Simulation summary

Formula & Case & Method & Remark & Result \\
\hline
H–Ti pair (neutral atoms, isolated) & zero of energy at infinitely separated atoms, lowest electronic state obtained & scalar-relativistic MP2 & not checked against measurements & interatomic potential at 0.05 Å 4496.9 eV; interatomic potential at 0.07 Å 2869.3 eV; interatomic potential at 0.1 Å 1712.0 eV; interatomic potential at 0.125 Å 1213.5 eV; interatomic potential at 0.15 Å 906.8 eV; interatomic potential at 0.2 Å 560.6 eV \\
Mg–W pair (neutral atoms, isolated) & zero of energy at infinitely separated atoms, lowest electronic state obtained & scalar-relativistic PBE0 & not checked against measurements & interatomic potential at 0.6 Å 701.4 eV; interatomic potential at 0.7 Å 407.9 eV; interatomic potential at 0.8 Å 254.0 eV \\
an isolated pair of neutral F and Kr atoms & lowest electronic state found, relative to the separate atoms & scalar-relativistic LDA & not checked against measurements & interatomic potential at 1.6 Å 1.892 eV; interatomic potential at 1.8 Å -0.065 eV; interatomic potential at 2 Å -0.763 eV; interatomic potential at 2.2 Å -0.888 eV; interatomic potential at 2.4 Å -0.789 eV \\
an isolated pair of neutral Si and Te atoms & lowest electronic state found, relative to the separate atoms & scalar-relativistic r2SCAN & not checked against measurements & interatomic potential at 1.2 Å 55.62 eV; interatomic potential at 1.3 Å 37.17 eV; interatomic potential at 1.4 Å 23.99 eV; interatomic potential at 1.5 Å 14.51 eV; interatomic potential at 1.6 Å 7.751 eV; interatomic potential at 1.8 Å -0.157 eV \\
an isolated pair of neutral Ga and Se atoms & lowest electronic state found, relative to the separate atoms & scalar-relativistic CCSD(T) & not checked against measurements & interatomic potential at 1.8 Å -1.015 eV; interatomic potential at 2 Å -2.796 eV \\
Mo–Rh pair (neutral atoms, isolated) & zero of energy at infinitely separated atoms, lowest electronic state obtained & scalar-relativistic CCSD(T) & not checked against measurements & interatomic potential at 0.45 Å 3745.9 eV; interatomic potential at 0.5 Å 2726.4 eV; interatomic potential at 0.6 Å 1552.7 eV; interatomic potential at 0.7 Å 918.6 eV; interatomic potential at 0.8 Å 536.2 eV; interatomic potential at 0.9 Å 312.6 eV \\
He–Re pair (neutral atoms, isolated) & zero of energy at infinitely separated atoms, lowest electronic state obtained & scalar-relativistic PBE0 & not checked against measurements; lacks spin-orbit coupling, which matters here & interatomic potential at 3.25 Å 0.034 eV \\
an isolated pair of neutral W and Tl atoms & lowest electronic state found, relative to the separate atoms & scalar-relativistic MP2 & not checked against measurements; lacks spin-orbit coupling, which matters here; less sure, as one determinant describes the pair poorly & interatomic potential at 1.4 Å 61.49 eV; interatomic potential at 1.5 Å 40.86 eV; interatomic potential at 2 Å 4.145 eV \\
O–Rb pair (neutral atoms, isolated) & zero of energy at infinitely separated atoms, lowest electronic state obtained & scalar-relativistic CCSD(T) & not checked against measurements & interatomic potential at 0.45 Å 848.9 eV; interatomic potential at 0.5 Å 631.3 eV; interatomic potential at 0.6 Å 369.0 eV; interatomic potential at 0.7 Å 219.6 eV; interatomic potential at 0.8 Å 128.9 eV; interatomic potential at 0.9 Å 75.26 eV \\
Zn–Re pair (neutral atoms, isolated) & zero of energy at infinitely separated atoms, lowest electronic state obtained & scalar-relativistic ωB97M-V & not checked against measurements; lacks spin-orbit coupling, which matters here & interatomic potential at 1 Å 164.1 eV; interatomic potential at 1.1 Å 103.7 eV; interatomic potential at 1.2 Å 66.65 eV; interatomic potential at 1.3 Å 43.63 eV; interatomic potential at 1.4 Å 29.04 eV; interatomic potential at 1.5 Å 19.35 eV \\
As–Pt pair (neutral atoms, isolated) & zero of energy at infinitely separated atoms, lowest electronic state obtained & scalar-relativistic MP2 & not checked against measurements; lacks spin-orbit coupling, which matters here & interatomic potential at 1.1 Å 127.1 eV; interatomic potential at 1.2 Å 77.83 eV; interatomic potential at 1.3 Å 46.72 eV; interatomic potential at 1.4 Å 27.11 eV; interatomic potential at 1.5 Å 14.68 eV; interatomic potential at 1.6 Å 6.813 eV \\
an isolated pair of neutral Hf and Ir atoms & lowest electronic state found, relative to the separate atoms & scalar-relativistic r2SCAN & not checked against measurements; lacks spin-orbit coupling, which matters here & interatomic potential at 1.1 Å 161.2 eV; interatomic potential at 1.2 Å 95.82 eV; interatomic potential at 1.3 Å 55.70 eV; interatomic potential at 1.4 Å 30.88 eV; interatomic potential at 1.5 Å 15.52 eV; interatomic potential at 1.6 Å 6.049 eV \\
Ge–Kr pair (neutral atoms, isolated) & zero of energy at infinitely separated atoms, lowest electronic state obtained & scalar-relativistic Hartree-Fock & not checked against measurements & interatomic potential at 0.25 Å 11654.9 eV; interatomic potential at 0.3 Å 7518.0 eV; interatomic potential at 0.35 Å 5025.0 eV; interatomic potential at 0.4 Å 3524.2 eV; interatomic potential at 0.45 Å 2516.3 eV; interatomic potential at 0.5 Å 1838.7 eV \\
an isolated pair of neutral O and I atoms & lowest electronic state found, relative to the separate atoms & scalar-relativistic LDA & not checked against measurements & interatomic potential at 1.1 Å 38.68 eV; interatomic potential at 1.2 Å 20.64 eV; interatomic potential at 1.3 Å 9.678 eV; interatomic potential at 1.4 Å 3.159 eV; interatomic potential at 1.5 Å -0.603 eV; interatomic potential at 1.6 Å -2.669 eV \\
In–Hf pair (neutral atoms, isolated) & zero of energy at infinitely separated atoms, lowest electronic state obtained & scalar-relativistic LDA & not checked against measurements & interatomic potential at 0.9 Å 414.0 eV; interatomic potential at 1 Å 258.6 eV \\
Sr–Bi pair (neutral atoms, isolated) & zero of energy at infinitely separated atoms, lowest electronic state obtained & scalar-relativistic MP2 & not checked against measurements; lacks spin-orbit coupling, which matters here; less sure, as one determinant describes the pair poorly & interatomic potential at 2.6 Å 0.571 eV; interatomic potential at 2.8 Å -0.056 eV \\
C–Mn pair (neutral atoms, isolated) & zero of energy at infinitely separated atoms, lowest electronic state obtained & scalar-relativistic CCSD(T) & not checked against measurements & interatomic potential at 0.1 Å 10766.1 eV; interatomic potential at 0.125 Å 7521.7 eV; interatomic potential at 0.15 Å 5500.5 eV; interatomic potential at 0.2 Å 3171.6 eV; interatomic potential at 0.25 Å 1958.2 eV; interatomic potential at 0.3 Å 1282.2 eV \\
Be–Sn pair (neutral atoms, isolated) & zero of energy at infinitely separated atoms, lowest electronic state obtained & scalar-relativistic LDA & not checked against measurements & interatomic potential at 0.9 Å 63.19 eV; interatomic potential at 1 Å 41.35 eV; interatomic potential at 1.1 Å 27.71 eV; interatomic potential at 1.2 Å 18.79 eV; interatomic potential at 1.3 Å 12.72 eV; interatomic potential at 1.4 Å 8.479 eV \\
an isolated pair of neutral N and Mn atoms & lowest electronic state found, relative to the separate atoms & scalar-relativistic r2SCAN & not checked against measurements & interatomic potential at 0.4 Å 733.2 eV; interatomic potential at 0.45 Å 532.6 eV; interatomic potential at 0.5 Å 385.8 eV; interatomic potential at 0.6 Å 201.1 eV; interatomic potential at 0.7 Å 105.2 eV; interatomic potential at 0.8 Å 55.88 eV \\
an isolated pair of neutral Ge atoms & lowest electronic state found, relative to the separate atoms & scalar-relativistic Hartree-Fock & not checked against measurements & interatomic potential at 0.6 Å 902.0 eV; interatomic potential at 0.7 Å 532.5 eV; interatomic potential at 0.8 Å 300.7 eV; interatomic potential at 0.9 Å 173.9 eV; interatomic potential at 1 Å 105.0 eV; interatomic potential at 1.1 Å 65.80 eV \\
As–Cs pair (neutral atoms, isolated) & zero of energy at infinitely separated atoms, lowest electronic state obtained & scalar-relativistic r2SCAN & not checked against measurements & interatomic potential at 1.3 Å 68.20 eV; interatomic potential at 1.4 Å 46.62 eV; interatomic potential at 1.5 Å 31.65 eV; interatomic potential at 1.6 Å 21.30 eV; interatomic potential at 1.8 Å 9.363 eV; interatomic potential at 2 Å 3.875 eV \\
an isolated pair of neutral He and Se atoms & lowest electronic state found, relative to the separate atoms & scalar-relativistic MP2 & not checked against measurements & interatomic potential at 0.3 Å 568.3 eV; interatomic potential at 0.35 Å 397.1 eV; interatomic potential at 0.4 Å 289.6 eV; interatomic potential at 0.45 Å 217.0 eV; interatomic potential at 0.5 Å 164.8 eV; interatomic potential at 0.6 Å 95.77 eV \\
Fe–Nb pair (neutral atoms, isolated) & zero of energy at infinitely separated atoms, lowest electronic state obtained & scalar-relativistic ωB97M-V & not checked against measurements & interatomic potential at 1.2 Å 30.55 eV; interatomic potential at 1.3 Å 16.39 eV; interatomic potential at 1.4 Å 8.067 eV; interatomic potential at 1.5 Å 3.476 eV; interatomic potential at 1.6 Å 1.176 eV; interatomic potential at 1.8 Å -0.631 eV \\
Al–Ti pair (neutral atoms, isolated) & zero of energy at infinitely separated atoms, lowest electronic state obtained & scalar-relativistic r2SCAN & not checked against measurements; r2SCAN's free Ti atom has a configuration that isn't the lowest in CCSD(T) & interatomic potential at 1.4 Å 12.48 eV; interatomic potential at 1.5 Å 8.342 eV; interatomic potential at 1.6 Å 5.511 eV; interatomic potential at 1.8 Å 1.966 eV; interatomic potential at 2 Å -0.193 eV; interatomic potential at 2.2 Å -1.255 eV \\